Calculated properties

Formula  Space group  Case  Functional  Remark  Result
Zr2B  R-3m  -  DFT-r2SCAN  -  highest phonon energy 92 meV
NbRhBa2O6  Fm-3m  -  DFT-r2SCAN  -  nearest neighbours (Nb–O) 1.99 Å; nearest neighbours (Rh–O) 2.06 Å; nearest neighbours (Ba–O) 2.86 Å
Sn2Cd2AsP3  C2  conduction electrons  HSE06 with spin–orbit coupling  -  Seebeck coefficient at 300 K (doping 1e+18 per cm³) -175 μV/K; Seebeck coefficient at 300 K (doping 1e+19 per cm³) -55 μV/K
Sr2GeSe3  C2/c  -  r2SCAN+rVV10  has imaginary modes; without LO-TO splitting  highest zone-center phonon 187 cm-1